Q: What does r²SCAN + T-matrix and Boltzmann transport give for a rhodium-on-carbon substitution (RhC) in 4H-carborundum (4H polytype, quasicubic carbon site, +1 charge state, defect density 1 × 10²⁰ cm⁻³, without phonon-electron scattering) (remark: this method missed its lab check on dopants that give free carriers; the defect's scattering is probably a little low)?
A: The phonon thermal conductivity normal to the c-axis at room temperature is 136 W/mK and the κ$_{ph}$(300 K) along c is 120 W/mK.

Q: What does PBEsol (partly with r²SCAN force constants) + T-matrix and Boltzmann transport give for a lanthanum-on-aluminum substitution (LaAl) in wurtzite aluminium nitride [P6$_3$mc] (isotropic average, with 1e20 neutral defects per cm³) (remark: the same calculation in r2SCAN missed its lab check; from a small supercell, whose images affect the defect strongly)?
A: The κ$_{lat}$ at room temperature with boundary scattering (L = 20 nm) is 26.9 W/mK, the κ$_{lat}$ at room temperature with boundary scattering (L = 100 nm) is 52.7 W/mK and the κ$_{lat}$ at room temperature with boundary scattering (L = 1000 nm) is 74.8 W/mK.

Task: estimate the PBEsol (partly with r²SCAN force constants) + T-matrix and Boltzmann transport result for nitrogen in an interstitial position (N$_\text{i}$) in α-aluminium oxide [R$\bar{3}$c] (q = -3, defect density 1×10²⁰ cm⁻³, without phonon-carrier scattering) (remark: the same calculation in r2SCAN missed its lab check on dopants that give free carriers; the defect's scattering is probably a little low).
Answer: phonon thermal conductivity normal to the c-axis at room temperature 27.0 W/mK and κ$_{ph}$(300 K) along c 26.7 W/mK

Task: estimate the PBEsol (partly with r²SCAN force constants) + T-matrix and Boltzmann transport result for oxygen vacancies in IGZO (ZnInGaO$_4$) [R3m] (1 × 10²⁰ cm⁻³ defects of charge +2 on oxygen sites surrounded by 3 Ga and 1 Zn, ordered structural model, phonon scattering by carriers ignored, mean over crystal directions) (remark: the same calculation in r2SCAN missed its lab check on dopants that give free carriers; the defect's scattering is probably a little low; the change in the bonds probably reaches beyond the atoms calculated; the real, disordered material conducts heat much less well; a lower structure may have been missed; this charge state may not be the stable one).
Answer: κ$_{lat}$ at room temperature with boundary scattering (L = 20 nm) 4.53 W/mK, κ$_{lat}$ at room temperature with boundary scattering (L = 100 nm) 7.63 W/mK and κ$_{lat}$ at room temperature with boundary scattering (L = 1000 nm) 12.9 W/mK

Q: What does PBEsol (partly with r²SCAN force constants) + T-matrix and Boltzmann transport give for interstitial Ni in C [Fd-3m] (neutral) (remark: the same calculation in r2SCAN missed its lab check; rough, as it's largely extrapolated to long waves; from a small supercell, whose images affect the defect strongly)?
A: The lattice thermal conductivity at room temperature for a defect concentration of 1 × 10²¹ cm⁻³ is 82.3 W/mK.